* (101) surface of α-cristobalite SiO2 with 4.9 Q³ silanols per nm², reaction O-SiMe(OMe)2* + H2O → O-SiMe(OH)(OMe)* + MeOH (co-reactant's ligand exchange; following O-H* + SiMe(OMe)3 → O-SiMe(OMe)2* + MeOH; the grafted Si is bonded to one O of the surface), cell area 1.63 nm²: transition-state theory on HSE06-D3(BJ)//r2SCAN+rVV10 with a ωB97M-V cluster correction (remark: r2SCAN+rVV10 missed its lab check on barriers; a higher saddle may lie on the way) lg(k/s⁻¹) for passage over the barrier from the adsorbed state at 300 °C -0.2, lg(k/s⁻¹) for passage over the barrier from the adsorbed state at 400 °C 1.5